First-principles data

crystal & symmetry & method & result \\
\hline
NiK$_{4}$As$_{2}$ & R$\bar{3}$m, No. 166 & DFT-HSE06 & theoretical minimum direct band gap 1.75 eV \\
Al$_{2}$Zn & Pnma, No. 62 & DFT-r2SCAN & hyperbolic bandwidth 0.00 eV; average interband dielectric loss factor ε″ over the 800–2500 nm band 28 \\
nickel germanide & P6$_{3}$/mmc, No. 194 & DFT-r2SCAN & hyperbolic bandwidth 0.20 eV; average interband dielectric loss factor ε″ over the 800–2500 nm band 20 \\
RhCo$_{2}$FeN & P4/mmm, No. 123 & DFT-r2SCAN & intensity reflection coefficient at 450 nm 54 %; intensity reflection coefficient at 550 nm 57 %; intensity reflection coefficient at 633 nm 50 %; intensity reflection coefficient at 650 nm 50 % \\
Ca2CoRhO6 & P-1 & r²SCAN+U & V$_{zz}$ at the Ca nucleus -2.66 ×10²¹ V/m²; asymmetry parameter η of the Ca EFG tensor 0.44; magnitude of C$_{Q}$(Ca) 2.63 MHz; max. NQR freq. (Ca) 0.552 MHz; V$_{zz}$ at the Co nucleus 14.2 ×10²¹ V/m²; asymmetry parameter η of the Co EFG tensor 0.05 \\
Cu2Zn & Cmcm & DFT-r2SCAN & plasma energy 8.76 eV; rms band velocity at the Fermi level 11.9 ×10⁵ m/s; ρ$_{0λ}$ product 7.80 ×10⁻¹⁶ Ω m²; minimum plasma energy ħω_p 8.14 eV; maximum plasma frequency 9.77 eV; resistivity × MFP along the best axis 6.23 ×10⁻¹⁶ Ω m² \\
Sc6Ir5Ge & Immm & DFT-r2SCAN & absorption cross section per unit volume of a small sphere in water from 400 to 700 nm 22 μm²/μm³; absorption cross section per unit volume of a small sphere in water from 700 to 1350 nm 4.0 μm²/μm³ \\
Lu$_{2}$Na$_{2}$B$_{2}$TeO$_{10}$ & P2$_{1}$/c, No. 14 & DFT-r2SCAN & electron effective mass m* 0.69 m_e \\
MgSr$_{2}$SbO$_{6}$ & Fm$\bar{3}$m, No. 225 & DFT-r2SCAN & incompressibility 132 GPa \\
Ga$_{3}$NiY$_{3}$Ge$_{2}$ & P$\bar{6}$2m, No. 189 & DFT-r2SCAN & interband ε$_{2}$ at 0.5 eV 28; interband ε$_{2}$ at 0.75 eV 17; interband ε$_{2}$ at 1 eV 17; interband ε$_{2}$ at 1.25 eV 23; interband ε$_{2}$ at 1.5 eV 26; interband ε$_{2}$ at 2 eV 19 \\
PdRuMg$_{4}$La$_{2}$ & Amm2, No. 38 & DFT-r2SCAN & intensity reflection coefficient at 450 nm 54 %; intensity reflection coefficient at 550 nm 56 %; intensity reflection coefficient at 633 nm 57 %; intensity reflection coefficient at 650 nm 57 % \\
K3SbO3 & P213 & DFT-r2SCAN & rigidity modulus 10.5 GPa; E-modulus 27.3 GPa; Poisson ratio 0.30; ρ 3.26 g/cm^3; B 23.2 GPa; A^U 0.26 \\